Calculated properties

Q: What does DFT (PBEsol) give for a neutral interstitial Li atom (Li_i) in rhombohedral K4ZnAs2 in R-3m (28-atom cell, from the pure elements)?
A: The ΔE_f is 0.66 eV.

Q: What does DFT (r2SCAN) give for a neutral Pt-on-Al antisite (next to 6 Al, 3 Cu and 1 Pt) in Pt2CuAl6 in P-3m1 (36-atom cell, from the pure elements) (remark: doubtful)?
A: The ΔE_f is 0.02 eV.

Task: estimate the DFT (PBEsol) result for a neutral C-on-N antisite (site 2 of 2) in Zr4CN3 in C2/m (32-atom cell, from the pure elements).
Answer: ΔE_f 2.44 eV

Task: estimate the DFT (r2SCAN) result for a neutral Ge vacancy (site 5 of 5) in Ge5Si3 in P3m1 (32-atom cell, Si-rich).
Answer: ΔE_f 3.44 eV

Q: What does r2SCAN+D3(BJ) give for a neutral Li vacancy defect (Vac_Li) (11-fold site) in hexagonal Li3Bi in P6_3/mmc (24-atom cell, Li-rich) (remark: doubtful: it includes the strain energy of another functional's geometry)?
A: The ΔE_f is 1.66 eV.

Task: estimate the MACE-MPA-0 (machine-learned potential) result for a neutral interstitial O atom (O_i) in monoclinic Si2GeN4 in P2_1/m (28-atom cell, from the pure elements).
Answer: ΔE_f 1.82 eV

Q: What does PW91 give for a neutral O vacancy defect (Vac_O) (site 4 of 6) in orthorhombic Hf2ZrNbO8 in Amm2 (24-atom cell, from the pure elements) (remark: doubtful: it includes the strain energy of another functional's geometry)?
A: The ΔE_f is 4.94 eV.

Q: What does DFT (r2SCAN) give for a neutral Ga vacancy defect (Vac_Ga) in hexagonal SrGa2 in P6/mmm (24-atom cell, Ga-rich) (remark: doubtful)?
A: The ΔE_f is 1.74 eV.

Q: What does DFT (r2SCAN) give for neutral interstitial Mn (Mn_i) in trigonal MnAs2O6 in P-31m (27-atom cell, from the pure elements) (remark: doubtful: it includes the strain energy of another functional's geometry)?
A: The ΔE_f is 1.19 eV.

Task: estimate the DFT (PBEsol) result for a neutral Sn vacancy in SnGe3SSe3 in R3m (32-atom cell, from the pure elements) (remark: doubtful: it includes the strain energy of another functional's geometry).
Answer: ΔE_f 1.20 eV

Q: What does DFT (LDA) give for a neutral Ga antisite on the Al site (Ga_Al) (next to 1 As and 3 Sb) in trigonal GaAl2As2Sb in P3m1 (24-atom cell, from the pure elements)?
A: The ΔE_f is 0.06 eV.

Q: What does DFT (PBEsol) give for a neutral Si vacancy (site 2 of 3) in Ge2Si3 in C2/m (30-atom cell, Si-rich) (remark: doubtful)?
A: The ΔE_f is 1.95 eV.